{"formula": "WFeB2", "sg": "Pnma", "case": "+2% uniaxial strain along [001]", "xc": "AM05", "density of states within about 0.4 eV of the Fermi level [states/eV per atom]": 0.515}
{"formula": "Ga₂Co₃Ge", "sg": "No. 65", "case": "spins ferromagnetic", "xc": "DFT-r2SCAN", "density of states within about 0.4 eV of the Fermi level [states/eV per atom]": 0.365, "spin polarisation near the Fermi level [%]": 25.58, "largest spin moment on one atom [μB]": 0.733}